First-principles data

When substitutional Al on the Ga site neighboring interstitial N (Al_Ga–N_i) in GaN (charge 0, spin 1/2, about C1 symmetry, nucleus: Ga with 4 N at 1.86 to 1.93 Å, 1.86 Å from the atom with the most spin) is calculated with PBEsol on HSE06 geometries (remark: the isotropic part lacks core polarization), the isotropic ⁶⁹Ga hyperfine coupling a is -65.4 MHz and the axial ⁶⁹Ga hyperfine coupling b (A∥ = a + 2b) is 2.68 MHz.